formula & space group & system & functional & result \\
\hline
InGa7TeSe7 & P3m1 & neutral Se vacancy (site 6 of 7), 48-atom cell, from the pure elements & rVV10 & ΔE_f 2.8 eV \\
tetragonal SSe2Zn3 & I-4m2 & (100) facet, 5.9 Å slab & DFT-r2SCAN & E_vac − E_CBM 3.4 eV \\
orthorhombic Zn-Cu-Ag compound ZnCu2Ag12 & Immm & - & MACE-MPA-0 (machine-learned potential) & formation energy from the elements 0.0 eV atom⁻¹ \\
tetragonal Ni6In2C (nickel indium carbide) & P4/mmm & - & DFT-PBEsol & average DOS within approximately ±0.4 eV of the Fermi level 0.641 states/eV per atom \\